DFT results

formula	symmetry	case	observed	theory	remark	ionization potential [eV]
Li3PS4	I-42m	(100) surface, 11.1 Å film	-	DFT-PBEsol	-	5.72
ordered Hg0.5Zn0.5S0.5Se0.5	P3m1	(11-20) face, film thickness 8.0 Å	-	DFT-PBEsol	-	5.68
BAs	-	Si-for-B substitution (SiB) in a sheet, site fraction 1/16	-	DFT-PBEsol	-	4.89
ordered Ba0.5Sr0.5O	P4/mmm	(110) face, film thickness 5.4 Å	-	DFT-PBE	-	2.86
LaSH	P4/nmm	(100) face, film thickness 12.2 Å	-	DFT-PBE	-	3.81
BiNbC2	R3m	sheet, 1 layer	-	PBE+D3(BJ)	doubtful	5.76
ZnSiCS	-	(11-20)-oriented film, thickness: approx. 8 Å, indexing: ordered cell, substitution: O for outermost S	-	HSE06@PBE	-	5.08
Ge2Sb2Te5	Cm	(010) face, film thickness 6.0 Å	-	DFT-PBEsol	-	4.38
GaSe	-	sheet	-	HSE06+D3(BJ)	-	6.06
TiO2-II	Pbcn	(010) face, film thickness 11.2 Å	TiO2 (anatase, I41/amd): ionisation energy = 7.3 eV (valence band maximum relative to vacuum)	DFT-HSE06	-	8.10
ordered NaCl0.5Br0.5	R-3m	(11-20) face, film thickness 4.0 Å	-	DFT-r2SCAN	-	6.59
RuPdGe2	P21	(100) surface, 4.9 Å film	-	DFT-PBEsol	-	4.65
tetragonal CdCu2GeSe4	-	(100) face, film thickness 8.6 Å	-	DFT-PBE	-	5.29
In2Al3P2As3	R3m	(11-20) surface, 8.1 Å film	-	DFT (LDA)	-	5.47
chalcopyrite GaCuSe2	-	(110) face, film thickness 4.0 Å	-	DFT-PBEsol	-	5.61
SiO2	-	(001)-oriented film, ≈8-Å-thick layer	-	DFT-HSE06	-	8.17
antifluorite K2PtCl6	Fm-3m	(111) surface, 11.5 Å film	-	HSE06@PBE	-	7.84
ordered GaTe0.5Se0.5	P3m1	nanosheet, number of layers: 2	-	PBE+D3(BJ)	-	4.95
FeMg2SrH8	P-3m1	(10-10) face, film thickness 3.9 Å	-	DFT-PBE	doubtful	3.77
H2CdO2	P-3m1	sheet, 1 layer	-	DFT (LDA)	-	4.48
ordered Ge0.5Sn0.5O2	P21/c	(001) face, film thickness 5.1 Å	-	HSE06@PBE	-	8.77
tetragonal BaO2	I4/mmm	(001) surface, 10.1 Å film	-	DFT-PBEsol	-	4.40
chalcopyrite MgSiN2	-	(110) face, film thickness 8.2 Å	-	DFT-r2SCAN	-	5.52
LiInTe2	P3m1	(11-20) surface, 4.5 Å film	-	DFT-PBEsol	-	5.81